First-principles data

| formula | symmetry | system | method | remark | result |
|---|---|---|---|---|---|
| (0001)-oriented α-Al2O3 with a hydroxylated surface (15.3 bridging OH sites/nm²) | - | loss peak (mostly the antisymmetric C-H stretch of CH3 bonded to Si) in the infrared difference spectrum (after less before, reacting groups only, field normal to the surface, 20 cm-1 line width) of the step O-SiMe3* + AlMe3 → O-AlMe2* + SiMe4 (earlier: SiMe3(NMe2) binds at O-H and loses NMe2 as HNMe2), 1.4 nm² cell | r²SCAN+rVV10 | such values missed their lab check in r2SCAN+rVV10; the product may have lower forms | harm. freq. 3083 cm-1 |
| α-cristobalite SiO2(101) with 4.9 single silanols per nm² | - | band of the torsion of OH bonded to Hf (one mode per cell) at the reacting site after the step O-HfCl(OH)2* + H2O → O-Hf(OH)3* + HCl (earlier: HfCl4 binds at O-H and loses Cl as HCl, then H2O replaces the grafted group's Cl with OH, releasing HCl (twice)), 1.6 nm² cell | rev-vdW-DF2 | such values missed their lab check in r2SCAN+rVV10; the product may have lower forms; less sure, as it couples to atoms that were held | harm. freq. 439 cm-1 |
| clean Mo(110) surface | - | band of the skeletal bend at CH bonded to two C and Ru (mixed with the bend of CH bonded to two C and Ru; skeletal bend at Ru bonded to five C and four Mo; the higher in wavenumber of 2 such; 2 modes per cell) at the reacting site after the step RuCp2 → Ru(C5H5)* + C5H5*, 1.1 nm² cell | r²SCAN+rVV10 | such values missed their lab check in r2SCAN+rVV10; the product may have lower forms | harmonic freq. (intensity-weighted avg.) 837 cm-1 |
| 3C-GaP | - | Vac_Ga-Si_Ga complex, charge -2, Cs symmetry, local vibrational mode: the 2nd highest of 4 | HSE06 at r²SCAN's lattice | - | harmonic frequency calculated in the 64-atom host supercell with one k-point 450 cm-1 |
| AlN(10-10), clean surface | - | band of the C-H stretch of CH3 bonded to N (the 5th highest in wavenumber of 6 such; one mode per cell) at the reacting site after the step Hf(NMe2)4 → Hf(NMe2)3* + NMe2*, 0.9 nm² cell | rev-vdW-DF2 | the product may have lower forms | harm. freq. 2811 cm-1 |
| OH-terminated amorphous InGaZnO4 (6.9 OH nm⁻²) | - | band of the antisymmetric C-H stretch of CH3 bonded to Al (4 modes per cell) at the reacting site before the step O-H* + O-AlMe2* → (O)2AlMe* + CH4 (earlier: AlMe3 monomer binds at O-H and loses Me as CH4), 1.2 nm² cell | rev-vdW-DF2 | such values missed their lab check in r2SCAN+rVV10; one small patch, and a learned potential made the glass | harmonic freq. (intensity-weighted avg.) 2976 cm-1 |
| cubic Y2O3 | - | O_i-Hf_Y complex, charge -1, C1 symmetry, local vibrational mode: the 2nd highest of 3 | PBEsol at r²SCAN's lattice | its lab check passed, but had no case like this; may lie within the host's longitudinal optical band | harm. freq. 614 cm-1 |
| hydroxyl-covered (0001) facet of hexagonal-phase La2O3 (10.0 OH/nm²) | - | band of the bend of OH bonded to Hf and two La (the 3rd highest in wavenumber of 3 such; one mode per cell) at the reacting site after the step O-H* + HfCl4 → O-HfCl3* + HCl, 1.2 nm² cell | r²SCAN+rVV10 | such values missed their lab check in r2SCAN+rVV10; one of several forms of this termination; the product may have lower forms | harm. freq. 748 cm-1; harmonic vibrational frequency upon H-to-D isotopic substitution 551 cm-1 |
| Ru(0001), with a quarter layer of O in hcp hollows (2×2) | - | band of the C-C stretch of CH bonded to two C and Pt (mixed with the bend of CH bonded to two C and Pt; the 3rd highest in wavenumber of 4 such; one mode per cell) at the reacting site after the step Pt(MeCp)Me3 → C9H15Pt* + H* (Pt(MeCp)Me3 dissociates at a C-H bond of the ring's methyl), 1.0 nm² cell | r²SCAN+rVV10 | such values missed their lab check in r2SCAN+rVV10; the product may have lower forms | harm. freq. 1313 cm-1; harmonic vibrational frequency upon H-to-D isotopic substitution 1252 cm-1 |
| bixbyite In2O3 | Ia-3 | Mg on In's site next to Si on In's site, charge 0, C1 symmetry, local vibrational mode: the highest of 6 found about its light atoms, mainly a stretch of O-Si | DFT (r2SCAN) | its lab check passed, but had no case like this; the structure may be metastable in r2SCAN; further local modes may be missing | harm. freq. 798 cm-1; wavenumber ν̃ in the harmonic approximation (Si-30 replacing Si-28 on the defect's Si site) 785 cm-1; ω_harm (¹⁶O→¹⁸O, one O at 1.67 Å from defect Si) 785 cm-1 |
| otherwise H-saturated Si(110) surface | - | band of the umbrella of CH3 bonded to Si (one mode per cell) at the reacting site after the step SiH3CH3(g) → SiH3* + CH3* (at two bonded surface atoms (bare Si and bare Si)), 1.3 nm² cell | r²SCAN+rVV10 | the product may have lower forms | harm. freq. 1249 cm-1; harmonic vibrational frequency upon H-to-D isotopic substitution 972 cm-1 |
| HfO2 | Pca21 | Al on Hf's site next to Si on Hf's site, charge -1, C1 symmetry, local vibrational mode: the 2nd highest of 3, mainly a stretch of O-Si | DFT (r2SCAN) | its lab check passed, but had no case like this | harm. freq. 888 cm-1; wavenumber ν̃ in the harmonic approximation (Si-30 replacing Si-28 on the defect's Si site) 884 cm-1; ω_harm (¹⁶O→¹⁸O, one O at 1.66 Å from defect Si) 858 cm-1 |
| zinc-blende ZnSe | F-43m, cubic | H_i-H_i complex, charge 0, D2d symmetry, local vibrational mode: the 3rd highest of 3, mainly a rattling of the whole H2 molecule | RPBE at r²SCAN's lattice | - | harmonic frequency calculated in the 64-atom host supercell with one k-point 599 cm-1 |
| (0001) face of beta-Si3N4 carrying 6.0 NH2 sites and 6.0 NH sites per nm² | - | band of the rock of CH3 bonded to Si (the higher in wavenumber of 2 such; 2 modes per cell) at the reacting site after the step N-H* + SiMe2(NMe2)2 → N-SiMe2(NMe2)* + HNMe2, 1.5 nm² cell | DFT-PBEsol | such values missed their lab check in r2SCAN+rVV10; the product may have lower forms | harmonic freq. (intensity-weighted avg.) 816 cm-1 |
| α-SnO | - | H_i-Na_Sn complex, charge 0, C1 symmetry, local vibrational mode: the 3rd highest of 3, a bend or wag of H across its bond to O | RPBE at r²SCAN's lattice | - | harm. freq. 744 cm-1 |
| 2H-WS2 | - | H_i-N_S complex, 2H polytype, at the measured lattice, charge 0, C3v symmetry, local vibrational mode: the 4th highest of 4, 2-fold degenerate | DFT (r2SCAN) | - | harm. freq. 549 cm-1; harmonic LVM frequency ω after D-for-H substitution at the defect 506 cm-1; harmonic vibrational frequency with the defect's ¹⁴N replaced by ¹⁵N 533 cm-1 |
| OH-terminated 4H-SiC(0001) (one OH per surface Si atom) | - | loss peak (mostly the O-H stretch of hydrogen-bonded OH bonded to Si) in the infrared difference spectrum (after less before, reacting groups only, field normal to the surface, 20 cm-1 line width) of the step O-H* + Hf(NMe2)4 → O-Hf(NMe2)3* + HNMe2, 1.0 nm² cell | r²SCAN+rVV10 | an idealized termination; the product may have lower forms | harm. freq. 3641 cm-1 |
| wurtzite GaN | P6_3mc, hexagonal | F_i-Be_Ga complex, charge -1, Cs symmetry, local vibrational mode: the 2nd highest of 7 | PBEsol at r²SCAN's lattice | may lie within the host's longitudinal optical band | harm. freq. 752 cm-1 |
| HfZrO4 | Pc, monoclinic | N_O-La_Hf complex, polar orthorhombic phase, Hf and Zr in alternate (001) planes, charge 0, at a 4-fold site of O, C1 symmetry, local vibrational mode: the only one, mainly a stretch of O-N | HSE06 at r²SCAN's lattice | its lab check passed, but had no case like this; may lie within the host's longitudinal optical band | harm. freq. 877 cm-1 |
| bare SnO2(110) in the rutile structure | - | band of the skeletal bend at Sn bonded to six O (mixed with the Hf-O stretch of O bonded to Hf and three Sn; skeletal bend at Hf bonded to three Cl and three O; one mode per cell) at the reacting site after the step HfCl4 → HfCl3* + Cl*, 1.3 nm² cell | rev-vdW-DF2 | such values missed their lab check in r2SCAN+rVV10; the product may have lower forms; less sure, as it couples to atoms that were held | harm. freq. 355 cm-1 |
| rhombohedral LaAlO3 | R-3c | N on O's site next to Si on Al's site, charge 0, C1 symmetry, local vibrational mode: the only one, mainly a stretch of Si-N | HSE06 at r²SCAN's lattice | its lab check passed, but had no case like this | harm. freq. 860 cm-1 |
| diamond (C) | - | H_i-S_C complex, charge -1, Cs symmetry, local vibrational mode: the highest of 3, mainly a stretch of S-H | PBEsol at r²SCAN's lattice | - | harm. freq. 2973 cm-1 |
| TiN(111) slab with a full monolayer of NH at the lattice sites of the next N layer | - | band of the N-H stretch of weakly hydrogen-bonded NH bonded to three Ti (4 modes per cell) at the reacting site after the step N-H* + MoO2Cl2 → N-MoO2Cl* + HCl, 0.9 nm² cell | rev-vdW-DF2 | such values missed their lab check in r2SCAN+rVV10; an idealized termination; the product may have lower forms | harmonic freq. (intensity-weighted avg.) 3361 cm-1 |
| CuAu-I ordered InGaAs2 | - | Vac_In-Si_Ga complex, In and Ga in alternate (001) planes (the real alloy is mostly random), charge 0, C1 symmetry, local vibrational mode: the 3rd highest of 3 | RPBE at r²SCAN's lattice | - | harmonic frequency calculated in the 64-atom host supercell with one k-point 329 cm-1 |